DFT results

Within HSEsol, Hg16CdBe15Te32 (I-4) is found to have a computed energy band gap of 1.8 eV.
OsSbS (P2₁/c, monoclinic) was studied in HSE06, where its valence band complexity factor N_v*K* from HSE06 equals 3.1, its smallest principal hole effective mass (HSE06) equals 0.95 m₀, its largest eigenvalue of the HSE06 hole effective mass tensor equals 2.92 m₀, its minimum vertical separation between the two highest valence bands near the VBM (HSE06) equals 0.10 eV, its assured hole complexity factor calculated with the HSE06 hybrid functional equals 1.1 and its assured hole density-of-states effective mass (HSE06) equals 1.01 m₀.
Within r2SCAN, the dilute limit of Yb doping in HfTa₅C₅ (C2/m, monoclinic) is found to have a dissolution energy of ytterbium of -0.13 eV, a solution energy of Yb referenced to its chemical potential at saturation of 0.14 eV and an Yb impurity relaxation volume Ω_rel of 2.3 Å³.
Within HSE06 with spin-orbit coupling where it matters, averaged at 300 K, over all directions, BeGeAs2 (I-42d) is found to have an average hole effective mass (HSE06) of 0.35 m₀.
Bᵢ in Co₁₀GaB₃ (Fm-3m, cubic) was studied in r2SCAN, where its E_bind (single B interstitial) equals -0.08 eV, its change in cell volume induced by one extra boron atom equals 1.5 Å³ and its change in total cell magnetisation on addition of one boron atom equals -2.53 μ_B.
Within PBEsol, TaNiGe (Pnma) is found to have a ΔH_f of -0.5 eV per atom.
Tl2Hg3Te4 (C2/c) was studied in r²SCAN+rVV10, where its density ρ equals 8.72 g/cm3, its energy above the lowest-energy combination of other phases equals -18 meV per atom and its energy of cohesion equals 2.12 eV per atom.
Nb₃Al₂C (P4₁32, cubic) was studied in PBEsol, where its density ρ equals 6.53 g/cm3, its energy above the lowest-energy combination of other phases equals -2 meV per atom and its electronic density of states at the Fermi level N(E_F) equals 0.30 per eV per atom.
Within r²SCANh, Ca8CrGe7O24 (P-1) is found to have a computed energy band gap of 1.9 eV.
Ag₂HgSiSeS₃ (Cm, monoclinic) was studied in r2SCAN, where its hydrogenic acceptor ionization energy E_A equals 124.1 meV, its effective acceptor Bohr radius a_A equals 4.5 Å, its donor level depth E_C − E_D (hydrogenic model) equals 15.3 meV, its orbit radius of a donor electron in the hydrogenic model equals 35.1 Å and its static relative permittivity ε_r screening a point charge equals 13.5.
Within r²SCAN+rVV10, Ho₃GaS₆ (Cmc2₁, orthorhombic) is found to have a compression modulus of 75 GPa.
Zr₅Mo(201) (C2/m, monoclinic) was studied in r2SCAN, where its surface formation energy equals 1.7 J/m^2.
Within r²SCAN+rVV10, γ-TiAl (remark: the magnetic order is undecided) is found to have a maximum magnetic moment on an individual atom of 0.31 μ_B, a μ_0M of 0.00 T, an abs((N_↑ − N_↓)/(N_↑ + N_↓)) at E_F of 0.00 % and an energy of the lowest non-ferromagnetic order relative to the ferromagnetic state of -1 meV per magnetic atom.
The (213) surface of TaMo2 (I4/mmm) was studied in r2SCAN, where its surface formation energy equals 3.3 J/m^2.
Within r2SCAN, Al₃BC₃(10-10) (P6₃/mmc, hexagonal) is found to have an ionization energy of 4.8 eV.
CdAlSbSe (Pca2₁, orthorhombic) was studied in a fit to the RPA's screening (on r²SCAN's bands), where its screening parameter equals 1.15 Å⁻¹.
Vac_Zn⁰ in AgCuZnSiTe₄ (I-4, tetragonal) (Zn-rich) was studied in r²SCAN+rVV10, where its ΔE_f equals 1.1 eV.
Within r²SCAN+rVV10, against HSE06's band edges, Sb_Te in Ga₂Te₃ (Cc, monoclinic) is found to have a deepest defect level measured from the nearest band edge of 0.25 eV, a defect donor level below the conduction band edge of 1.32 eV, an E_A − E_V of 0.25 eV, a classical carrier capture barrier ΔE_b of 0.69 eV and a peak position of the acceptor luminescence band of 0.84 eV.
Within r2SCAN, the (20-21) surface of SrPt6B4 (P-3m1) is found to have an E_vac − E_F of 4.6 eV.
Sb₄AsTe₇ (P-3m1, trigonal) was studied in vdW-DF3-opt2, where its average volume per atom equals 31 A^3/atom.
Within r2SCAN, Ni₄Cu₃ (R-3m, rhombohedral) is found to have an average volume per atom of 11 A^3/atom.
PtSbTe (P2₁3, cubic) was studied in r2SCAN, where its compression modulus equals 101 GPa.
Interstitial H in RhZn (Pm-3m) was studied in r2SCAN, where its E_bind (single H interstitial) equals -0.14 eV, its change in cell volume induced by one extra hydrogen atom equals 3.2 Å³ and its change in total cell magnetisation on addition of one hydrogen atom equals 0.00 μ_B.
Within HSE06, AcSb (Fm-3m, cubic) is found to have a computed smallest direct band-gap energy E_g,dir of 0.63 eV.